DD-PBE0 on HSE06 geometries gives Os on the Al site in alpha-Al<sub>2</sub>O<sub>3</sub> (charge -2, spin 1/2, about C1 symmetry, nucleus: Al with 6 O at 1.79 to 2.15 Å, 2.59 Å from the atom with the most spin) (remark: this charge is never the stable one) a quadrupole coupling eQVzz/h of ²⁷Al of -3.50 MHz and a net spin on the atom (in its Voronoi cell) of 0.021 electrons.
DD-PBE0 on HSE06 geometries predicts that a complex of Y on the Al site and Zr on the Al site in AlN (charge -1, spin 1, about Cs symmetry, nucleus: Al with 4 N at 1.86 to 1.89 Å, 2.91 Å from the atom with the most spin, mean of 2 alike) (remark: sensitive to the k-mesh; the sign means little, as η is near 1) has a quadrupole coupling eQVzz/h of ²⁷Al of -3.35 MHz.